Calculated properties

[PET-OMat-S (machine-learned potential)] tetragonal Zn6Cu4PdCo (#139): lowest optical phonon at the zone centre (negative if imaginary) = 73.48 cm⁻¹
[PET-OMat-S (machine-learned potential)] monoclinic GaNa4Br5 (#12) (remark: without LO-TO splitting): highest zone-center phonon frequency = 160 cm-1
[PBEsol] Pb5Ge2Sn3 (Imm2), +1% biaxial strain in the (010) plane: density of states within about 0.2 eV of the Fermi level = 0.225 states/eV per atom, energy relative to the unstrained cell = 1.260 meV/atom, mean in-plane stress, positive in tension = 0.584 GPa
[MACE-MPA-0 (machine-learned potential)] Pb5SnS5Se (P3m1): lowest optical phonon at the zone centre (negative if imaginary) = 21.22 cm⁻¹